formula & symmetry & case & functional & remark & result \\
\hline
ZrCu$_{4}$Mg & #216 & - & SCAN & - & near-Fermi-level density of states (DOS, window half-width ≈ 0.2 eV) 0.385 states/eV per atom \\
Pd$_{4}$Mg$_{3}$Al & #123 & ordering with P4/mmm symmetry, 50% of pairs unlike & HSE06 & - & near-Fermi-level density of states (DOS, window half-width ≈ 0.4 eV) 0.279 states/eV per atom \\
InAlPAs & #156 & - & r2SCAN+D3(BJ) & - & calculated direct band gap 1.412 eV \\
MgAl$_{2}$SnO$_{6}$ & #146 & - & SCAN+rVV10 & doubtful: it includes the strain energy of another functional's geometry & formation enthalpy -2.90 eV/atom \\